Calculated properties

At the r²SCAN + harmonic transition-state theory level, a regular Si-O bond near the interface of SiO2 on Si0.75Ge0.25(001) strained to Si (0.6 Å into the Si0.75Ge0.25 from interface 1, total charge 0, reaction: Si-O + H2 → Si-H + H-O) (remark: one path at one site in one model; only H's modes are counted; no tunnelling; not checked against measurements) shows a H/D KIE for the reverse step at 125 °C of 4.3 and a H/D KIE for the reverse step at 400 °C of 2.6.
According to r²SCAN + harmonic transition-state theory, a normally bonded Si-Si pair close to the interface in SiO2-on-Si(001) model 3 (1.6 Å into the Si from interface 1, total charge +1, reaction: Si-H-Si → Si-Si + H on a nearby anion) (remark: one path at one site in one model; the products have a lower arrangement; only H's modes are counted; no tunnelling; not checked against measurements) has a H/D KIE for the reverse step at 125 °C of 4.9 and a H/D KIE for the reverse step at 400 °C of 2.7.